At the r2SCAN + harmonic transition-state theory level, an O vacancy near the interface of amorphous Al2O3 on amorphous In3GaZn2O8 (1.7 Å into the amorphous In3GaZn2O8 from interface 2, total charge +2, reaction: H in the O vacancy + H on a nearby anion → the vacancy + H2) (remark: one path at one site in one model; may include a change elsewhere in the stack; only H's modes are counted, with one too many at the saddle; no tunnelling; not checked against measurements) shows a k_H/k_D for the forward reaction at 125 °C of 1.7 and a k_H/k_D for the forward reaction at 400 °C of 1.3.

According to scalar-relativistic CCSD(T), a free pair of neutral sulfur and bismuth atoms (lowest state found, E(AB) − E(A) − E(B)) (remark: not checked against measurements; lacks spin-orbit coupling, which matters here) has an interatomic potential at 1 Å of 165.6 eV, an interatomic potential at 1.1 Å of 110.1 eV, an interatomic potential at 1.2 Å of 73.86 eV, an interatomic potential at 1.3 Å of 49.24 eV, an interatomic potential at 1.4 Å of 32.14 eV and an interatomic potential at 1.5 Å of 20.19 eV.